DFT results

DFT (r2SCAN) gives an O atom (bonded to 1 In, 1 Ga and 2 Zn; 3.50 Å from the defect) at interstitial H (charge -1; as a hydroxyl; nearest metals Zn at 2.5 Å, Ga at 2.6 Å, Zn at 2.6 Å, Zn at 2.6 Å and In at 2.7 Å) in amorphous In-Ga-Zn-O (In:Ga:Zn = 3:1:2) (remark: not checked against measurements; a learned potential made the glass; it may ionize in a larger cell; metals trap two of the electrons, and in HSE06 such forms are almost never as stable as charge +1; includes a lasting rearrangement of the glass; without the cell's charged background, about 0.2 eV higher per unit of positive charge; with the core hole its sign may differ) an initial-state O 1s binding-energy shift (relative to its element's mean in the defect-free film) of 0.36 eV and an initial-state O 1s binding-energy shift (relative to the same atom without the defect) of -0.12 eV.

DFT (r2SCAN) predicts that an O atom (bonded to 1 In, 1 Ga and 2 Zn; 2.92 Å from the defect) at an O vacancy (charge +2; the missing O was bonded to 1 Ga and 2 Zn; nearest metals Zn at 1.9 Å, Zn at 2.1 Å, Ga at 2.6 Å, Ga at 3.1 Å and Zn at 3.2 Å) in amorphous In-Ga-Zn-O (In:Ga:Zn = 1:1:2) (remark: not checked against measurements; a learned potential made the glass; without the cell's charged background, about 0.2 eV higher per unit of positive charge; with the core hole its sign may differ) has an initial-state O 1s binding-energy shift (relative to its element's mean in the defect-free film) of 0.09 eV and an initial-state O 1s binding-energy shift (relative to the same atom without the defect) of 0.13 eV.

DFT (r2SCAN) predicts that an O atom (bonded to 1 Ga and 2 Zn; 2.37 Å from the defect) at interstitial H (charge +1; as a hydroxyl; nearest metals In at 2.6 Å, In at 2.7 Å, Zn at 2.8 Å, Zn at 3.0 Å and In at 3.1 Å) in low-density amorphous InGaZnO<sub>4</sub> (5.53 g/cm³) (remark: not checked against measurements; a learned potential made the glass; without the cell's charged background, about 0.2 eV higher per unit of positive charge; with the core hole its sign may differ) has an initial-state O 1s binding-energy shift (relative to its element's mean in the defect-free film) of -0.30 eV and an initial-state O 1s binding-energy shift (relative to the same atom without the defect) of 0.06 eV.

DFT (r2SCAN) gives an O atom (bonded to 1 Ga and 3 Zn; 3.48 Å from the defect) at interstitial H (charge +1; as a hydroxyl; nearest metals Zn at 2.3 Å, Zn at 2.5 Å, In at 2.5 Å, In at 2.7 Å and In at 2.9 Å) in amorphous In-Ga-Zn-O (In:Ga:Zn = 5:1:6) (remark: not checked against measurements; a learned potential made the glass; without the cell's charged background, about 0.2 eV higher per unit of positive charge; with the core hole its sign may differ) an initial-state O 1s binding-energy shift (relative to its element's mean in the defect-free film) of 1.00 eV and an initial-state O 1s binding-energy shift (relative to the same atom without the defect) of 0.13 eV.

DFT (r2SCAN) predicts that an O atom (bonded to 3 Ga; 2.63 Å from the defect) at interstitial H (charge +1; as a hydroxyl; nearest metals Ga at 2.4 Å, Ga at 2.6 Å, In at 2.7 Å, Ga at 2.9 Å and Ga at 3.6 Å) in amorphous oxide of In and Ga in the atomic ratio 1:5 (remark: not checked against measurements; a learned potential made the glass; without the cell's charged background, about 0.2 eV higher per unit of positive charge; with the core hole its sign may differ) has an initial-state O 1s binding-energy shift (relative to its element's mean in the defect-free film) of -0.08 eV and an initial-state O 1s binding-energy shift (relative to the same atom without the defect) of 0.11 eV.

DFT (r2SCAN) predicts that an O atom (bonded to 2 In and 1 Ga; 3.19 Å from the defect) at an O vacancy (charge +2; the missing O was bonded to 2 In, 1 Ga and 1 Zn; nearest metals Zn at 2.2 Å, Ga at 2.4 Å, In at 2.4 Å, In at 2.6 Å and Zn at 3.5 Å) in amorphous In-Ga-Zn-O (In:Ga:Zn = 2:1:1) (remark: not checked against measurements; a learned potential made the glass; without the cell's charged background, about 0.2 eV higher per unit of positive charge; with the core hole its sign may differ) has an initial-state O 1s binding-energy shift (relative to its element's mean in the defect-free film) of -0.38 eV and an initial-state O 1s binding-energy shift (relative to the same atom without the defect) of 0.25 eV.

DFT (r2SCAN) gives an O atom (bonded to 1 In and 2 Ga; 3.47 Å from the defect) at interstitial H (charge -1; as H on metal; nearest metals In at 1.8 Å, Ga at 1.9 Å, Ga at 3.2 Å, In at 3.3 Å and Ga at 3.7 Å) in amorphous oxide of In and Ga in the atomic ratio 1:2 (remark: not checked against measurements; a learned potential made the glass; usually not the lowest form at this charge; without the cell's charged background, about 0.2 eV higher per unit of positive charge; with the core hole its sign may differ) an initial-state O 1s binding-energy shift (relative to its element's mean in the defect-free film) of 0.42 eV and an initial-state O 1s binding-energy shift (relative to the same atom without the defect) of -0.07 eV.

DFT (r2SCAN) predicts that an O atom (bonded to 3 Ga; 3.87 Å from the defect) (the higher in shift of 2 such) at an O vacancy holding two H (charge +2; as one H on metal and a hydroxyl; the missing O was bonded to 3 Ga; nearest metals Ga at 1.8 Å, Ga at 1.9 Å, Ga at 2.2 Å, Ga at 3.4 Å and Ga at 3.7 Å) in amorphous oxide of Ga and Zn in the atomic ratio 5:1 (remark: not checked against measurements; a learned potential made the glass; without the cell's charged background, about 0.2 eV higher per unit of positive charge; with the core hole its sign may differ) has an initial-state O 1s binding-energy shift (relative to its element's mean in the defect-free film) of 0.01 eV and an initial-state O 1s binding-energy shift (relative to the same atom without the defect) of 0.28 eV.

DFT (r2SCAN) predicts that an O atom (bonded to 1 In and 3 Zn; 2.91 Å from the defect) at an O vacancy (charge 0; the missing O was bonded to 1 In, 1 Ga and 1 Zn; nearest metals Ga at 1.4 Å, Zn at 1.5 Å, In at 2.8 Å, Ga at 3.3 Å and Zn at 3.5 Å) in amorphous In-Ga-Zn-O (In:Ga:Zn = 1:1:4) (remark: not checked against measurements; a learned potential made the glass; with the core hole its sign may differ) has an initial-state O 1s binding-energy shift (relative to its element's mean in the defect-free film) of 0.23 eV and an initial-state O 1s binding-energy shift (relative to the same atom without the defect) of 0.02 eV.

DFT (r2SCAN) predicts that an O atom (bonded to 1 Ga and 2 Zn; 3.83 Å from the defect) at interstitial H (charge -1; as a hydroxyl; nearest metals Ga at 2.4 Å, Zn at 2.4 Å, Ga at 2.7 Å, Ga at 2.9 Å and Ga at 2.9 Å) in amorphous oxide of Ga and Zn in the atomic ratio 2:1 (remark: not checked against measurements; a learned potential made the glass; metals trap two of the electrons, and in HSE06 such forms are almost never as stable as charge +1; includes a lasting rearrangement of the glass; without the cell's charged background, about 0.2 eV higher per unit of positive charge; with the core hole its sign may differ) has an initial-state O 1s binding-energy shift (relative to its element's mean in the defect-free film) of -0.10 eV and an initial-state O 1s binding-energy shift (relative to the same atom without the defect) of 0.08 eV.

DFT (r2SCAN) predicts that an O atom (bonded to 1 In and 2 Zn; 3.60 Å from the defect) at interstitial H (charge +1; as a hydroxyl; nearest metals Zn at 2.5 Å, In at 2.6 Å, Zn at 2.6 Å, Zn at 2.6 Å and Zn at 2.6 Å) in amorphous oxide of In and Zn in the atomic ratio 1:3 (remark: not checked against measurements; a learned potential made the glass; without the cell's charged background, about 0.2 eV higher per unit of positive charge; with the core hole its sign may differ) has an initial-state O 1s binding-energy shift (relative to its element's mean in the defect-free film) of -0.54 eV and an initial-state O 1s binding-energy shift (relative to the same atom without the defect) of -0.01 eV.

DFT (r2SCAN) gives an O atom (bonded to 3 In; to 4 In without the defect; 3.50 Å from the defect) at interstitial H (charge +1; as a hydroxyl; nearest metals In at 2.7 Å, In at 2.8 Å, In at 2.8 Å, In at 3.0 Å and In at 3.0 Å) in amorphous oxide of In and Ga in the atomic ratio 3:1 (remark: not checked against measurements; a learned potential made the glass; includes a lasting rearrangement of the glass; without the cell's charged background, about 0.2 eV higher per unit of positive charge; with the core hole its sign may differ) an initial-state O 1s binding-energy shift (relative to its element's mean in the defect-free film) of -0.20 eV and an initial-state O 1s binding-energy shift (relative to the same atom without the defect) of 0.08 eV.

DFT (r2SCAN) predicts that an O atom (bonded to 3 In and 1 Ga; 3.36 Å from the defect) at interstitial H (charge -1; as a hydroxyl; nearest metals In at 2.4 Å, In at 2.5 Å, In at 2.8 Å, In at 2.9 Å and In at 2.9 Å) in amorphous In-Ga-Zn-O (In:Ga:Zn = 4:1:1) (remark: not checked against measurements; a learned potential made the glass; it may ionize in a larger cell; metals trap two of the electrons, and in HSE06 such forms are almost never as stable as charge +1; includes a lasting rearrangement of the glass; without the cell's charged background, about 0.2 eV higher per unit of positive charge; with the core hole its sign may differ) has an initial-state O 1s binding-energy shift (relative to its element's mean in the defect-free film) of 0.31 eV and an initial-state O 1s binding-energy shift (relative to the same atom without the defect) of 0.10 eV.

DFT (r2SCAN) predicts that an O atom (bonded to 2 Ga and 1 Zn; 3.64 Å from the defect) at interstitial H (charge +1; as a hydroxyl; nearest metals Zn at 2.4 Å, Ga at 2.4 Å, In at 2.7 Å, Zn at 3.1 Å and In at 3.1 Å) in amorphous In-Ga-Zn-O (In:Ga:Zn = 1:3:2) (remark: not checked against measurements; a learned potential made the glass; without the cell's charged background, about 0.2 eV higher per unit of positive charge; with the core hole its sign may differ) has an initial-state O 1s binding-energy shift (relative to its element's mean in the defect-free film) of -0.01 eV and an initial-state O 1s binding-energy shift (relative to the same atom without the defect) of 0.07 eV.

DFT (r2SCAN) gives an O atom (neighbours Zn at 1.89 Å (which has 3 O), Zn at 1.98 Å (4 O), Zn at 2.06 Å (4 O), Zn at 2.17 Å (3 O); 3.3 Å from the defect) at an O vacancy holding one H (charge -1; as H on metal; the missing O was bonded to 4 Zn; nearest metals Zn at 1.7 Å, Zn at 2.1 Å, Zn at 2.2 Å, Zn at 2.7 Å and Ga at 3.1 Å) in amorphous Ga-Zn oxide (Ga:Zn = 1:5) (remark: not checked against measurements; a learned potential made the glass; it may ionize in a larger cell; metals trap two of the electrons, and in HSE06 such forms are almost never as stable as charge +1; without the cell's charged background, about 0.2 eV higher per unit of positive charge; with the core hole its sign may differ) an initial-state O 1s binding-energy shift (relative to its element's mean in the defect-free film) of 0.03 eV and an initial-state O 1s binding-energy shift (relative to the same atom without the defect) of -0.59 eV.

DFT (r2SCAN) gives an O atom (bonded to 3 In; 2.81 Å from the defect) at an O vacancy holding one H (charge +1; as H on metal; the missing O was bonded to 3 In and 1 Ga; nearest metals Ga at 1.9 Å, In at 2.2 Å, In at 2.4 Å, In at 2.5 Å and Ga at 3.4 Å) in amorphous In-Ga-Zn-O (In:Ga:Zn = 2:1:2) (remark: not checked against measurements; a learned potential made the glass; without the cell's charged background, about 0.2 eV higher per unit of positive charge; with the core hole its sign may differ) an initial-state O 1s binding-energy shift (relative to its element's mean in the defect-free film) of -0.53 eV and an initial-state O 1s binding-energy shift (relative to the same atom without the defect) of 0.23 eV.

DFT (r2SCAN) predicts that an O atom (bonded to 2 In and 1 Zn; 3.03 Å from the defect) at an O vacancy holding two H (charge +2; as one H on metal and a hydroxyl; the missing O was bonded to 2 In, 1 Ga and 1 Zn; nearest metals In at 2.1 Å, Zn at 2.2 Å, In at 2.2 Å, Ga at 2.4 Å and Ga at 3.7 Å) in amorphous In-Ga-Zn-O (In:Ga:Zn = 10:1:1) (remark: not checked against measurements; a learned potential made the glass; without the cell's charged background, about 0.2 eV higher per unit of positive charge; with the core hole its sign may differ) has an initial-state O 1s binding-energy shift (relative to its element's mean in the defect-free film) of -0.30 eV and an initial-state O 1s binding-energy shift (relative to the same atom without the defect) of -0.01 eV.

DFT (r2SCAN) predicts that an O atom (bonded to 1 In and 2 Ga; 2.40 Å from the defect) at interstitial H (charge +1; as a hydroxyl; nearest metals Ga at 2.4 Å, In at 2.6 Å, In at 2.7 Å, In at 3.0 Å and Ga at 3.3 Å) in amorphous In-Ga-Zn-O (In:Ga:Zn = 2:2:1) (remark: not checked against measurements; a learned potential made the glass; includes a lasting rearrangement of the glass; without the cell's charged background, about 0.2 eV higher per unit of positive charge; with the core hole its sign may differ) has an initial-state O 1s binding-energy shift (relative to its element's mean in the defect-free film) of -0.25 eV and an initial-state O 1s binding-energy shift (relative to the same atom without the defect) of -0.13 eV.

DFT (r2SCAN) gives an O atom (bonded to 1 In and 2 Ga; 2.78 Å from the defect) at an O vacancy holding one H (charge +1; as H on metal; the missing O was bonded to 1 In and 3 Ga; nearest metals Ga at 1.8 Å, In at 2.0 Å, Ga at 2.5 Å, Ga at 2.7 Å and Ga at 3.0 Å) in amorphous oxide of In and Ga in the atomic ratio 1:1 (remark: not checked against measurements; a learned potential made the glass; without the cell's charged background, about 0.2 eV higher per unit of positive charge; with the core hole its sign may differ) an initial-state O 1s binding-energy shift (relative to its element's mean in the defect-free film) of 0.02 eV and an initial-state O 1s binding-energy shift (relative to the same atom without the defect) of 0.16 eV.

DFT (r2SCAN) gives an O atom (neighbours Zn at 1.86 Å (which has 3 O), Ga at 1.89 Å (4 O), Zn at 1.95 Å (3 O), Zn at 2.17 Å (3 O); 2.7 Å from the defect) at an O vacancy (charge 0; the missing O was bonded to 1 Ga and 2 Zn; nearest metals Zn at 1.6 Å, Ga at 1.6 Å, Zn at 2.2 Å, Zn at 2.6 Å and Ga at 3.3 Å) in amorphous In-Ga-Zn-O (In:Ga:Zn = 1:3:6) (remark: not checked against measurements; a learned potential made the glass; with the core hole its sign may differ) an initial-state O 1s binding-energy shift (relative to its element's mean in the defect-free film) of 0.64 eV and an initial-state O 1s binding-energy shift (relative to the same atom without the defect) of 0.39 eV.

DFT (r2SCAN) gives an O atom (bonded to 2 Ga and 1 Zn; 2.76 Å from the defect) at an O vacancy holding one H (charge -1; as H on metal; the missing O was bonded to 3 Ga; nearest metals Ga at 1.4 Å, Zn at 2.0 Å, Ga at 2.3 Å, Zn at 3.0 Å and Ga at 3.2 Å) in amorphous In-Ga-Zn-O (In:Ga:Zn = 1:2:1) (remark: not checked against measurements; a learned potential made the glass; metals trap two of the electrons, and in HSE06 such forms are almost never as stable as charge +1; without the cell's charged background, about 0.2 eV higher per unit of positive charge; with the core hole its sign may differ) an initial-state O 1s binding-energy shift (relative to its element's mean in the defect-free film) of -0.21 eV and an initial-state O 1s binding-energy shift (relative to the same atom without the defect) of 0.35 eV.

DFT (r2SCAN) gives an O atom (bonded to 3 Ga; 3.62 Å from the defect) at interstitial H (charge -1; as a hydroxyl; nearest metals Ga at 2.4 Å, Ga at 2.5 Å, Ga at 2.5 Å, Ga at 2.6 Å and Ga at 2.9 Å) in amorphous Ga2O3 (remark: not checked against measurements; a learned potential made the glass; metals trap two of the electrons, and in HSE06 such forms are almost never as stable as charge +1; without the cell's charged background, about 0.2 eV higher per unit of positive charge; with the core hole its sign may differ) an initial-state O 1s binding-energy shift (relative to its element's mean in the defect-free film) of 0.53 eV and an initial-state O 1s binding-energy shift (relative to the same atom without the defect) of 0.26 eV.

DFT (r2SCAN) predicts that an O atom (bonded to 2 In, 1 Ga and 1 Zn; 3.09 Å from the defect) at an O vacancy (charge 0; the missing O was bonded to 1 In and 2 Ga; nearest metals Ga at 1.5 Å, In at 1.7 Å, Ga at 2.9 Å, In at 3.0 Å and Zn at 3.2 Å) in amorphous In-Ga-Zn-O (In:Ga:Zn = 4:2:3) (remark: not checked against measurements; a learned potential made the glass; with the core hole its sign may differ) has an initial-state O 1s binding-energy shift (relative to its element's mean in the defect-free film) of 0.07 eV and an initial-state O 1s binding-energy shift (relative to the same atom without the defect) of -0.04 eV.

DFT (r2SCAN) gives an O atom (bonded to 2 In and 2 Zn; to 1 In and 3 Zn without the defect; 1.76 Å from the defect) at an O vacancy (charge +2; the missing O was bonded to 2 In and 2 Zn; nearest metals In at 2.0 Å, Zn at 2.3 Å, Zn at 2.3 Å, In at 3.0 Å and Zn at 3.4 Å) in amorphous In-Ga-Zn-O (In:Ga:Zn = 3:1:1) (remark: not checked against measurements; a learned potential made the glass; includes a lasting rearrangement of the glass; without the cell's charged background, about 0.2 eV higher per unit of positive charge; with the core hole its sign may differ) an initial-state O 1s binding-energy shift (relative to its element's mean in the defect-free film) of 0.17 eV and an initial-state O 1s binding-energy shift (relative to the same atom without the defect) of 0.22 eV.